DFT results

SrY<sub>4</sub>Zn<sub>5</sub> (P4/mmm, tetragonal) by r²SCAN → nearest-neighbour bond length d(Y–Zn) 3.02 angstrom, nearest-neighbour bond length d(Sr–Zn) 3.37 angstrom
Cu<sub>3</sub>SeS<sub>2</sub> (Cmcm, orthorhombic) by r²SCAN → mean atoms-in-molecules (AIM) charge on Cu 0.50 e, mean atoms-in-molecules (AIM) charge on Se -0.64 e, mean atoms-in-molecules (AIM) charge on S -0.44 e
C<sub>8</sub>H<sub>16</sub>N<sub>4</sub>S<sub>2</sub> (C2/c, monoclinic) by r2SCAN+rVV10 → occupation n_3p per S atom 4.4, normalized first moment of the occupied S 3p projected density of states about the VBM -1.85 eV
La<sub>6</sub>SnBi<sub>5</sub> (C2/m, monoclinic) by r2SCAN+rVV10 → La 5d PDOS at E<sub>F</sub> (states/eV/La atom) 0.28, La 4f PDOS at E<sub>F</sub> (states/eV/La atom) 0.092, Sn 5s PDOS at E<sub>F</sub> (states/eV/Sn atom) 0.002, Sn 5p PDOS at E<sub>F</sub> (states/eV/Sn atom) 1.64, Bi 6s PDOS at E<sub>F</sub> (states/eV/Bi atom) 0.002, Bi 6p PDOS at E<sub>F</sub> (states/eV/Bi atom) 0.38
Y<sub>2</sub>NiAu (P2<sub>1</sub>/m, monoclinic) by r²SCAN → volume 22.0 Å^3/atom
ScRu<sub>4</sub>Ge<sub>3</sub> (I4/mmm, tetragonal) by r²SCAN → plasma energy ħω_p 4.49 eV, root-mean-square Fermi velocity 7.20 ×10⁵ m/s, ρ·λ 18.1 ×10⁻¹⁶ Ω m², minimum unscreened plasma frequency 4.01 eV, Drude plasma energy (maximum over directions) 4.72 eV, resistivity–mean free path product along the best axis 16.4 ×10⁻¹⁶ Ω m²
Ca<sub>2</sub>RhAg (Fm-3m, cubic) by r²SCAN → λ at the reflectance dip 650 nm, dip reflectivity R<sub>dip</sub> 63 %
Zr<sub>6</sub>CrBi<sub>2</sub> (P-62m, hexagonal) by r²SCAN → mean atoms-in-molecules (AIM) charge on Zr 0.87 e, mean atoms-in-molecules (AIM) charge on Cr -1.81 e, mean atoms-in-molecules (AIM) charge on Bi -1.71 e
Sr<sub>3</sub>Zn<sub>9</sub>Ga<sub>2</sub> (Immm, orthorhombic) by r²SCAN → E<sub>f</sub> -0.24 eV atom⁻¹
HfPdPt (P-3m1, trigonal) by r²SCAN → volume 17.1 Å^3/atom
K<sub>2</sub>CaMgBr<sub>6</sub> (P2<sub>1</sub>/c, monoclinic) by r2SCAN+rVV10 → absolute value of eQV_zz/h at the calcium nucleus 0.308 MHz, highest NQR transition frequency for Ca 0.066 MHz, zz component of the Mg electric-field-gradient tensor in its principal axis system 0.169 ×10²¹ V/m², EFG asymmetry parameter η at the Mg site 0.71, absolute value of eQV_zz/h at the magnesium nucleus 0.814 MHz, highest NQR transition frequency for Mg 0.226 MHz
Ba<sub>4</sub>TiNb<sub>3</sub>O<sub>12</sub> (Im-3m, cubic) by r2SCAN+U → imaginary part of the interband dielectric function at 3 eV 0.52, imaginary part of the interband dielectric function at 5 eV 4.3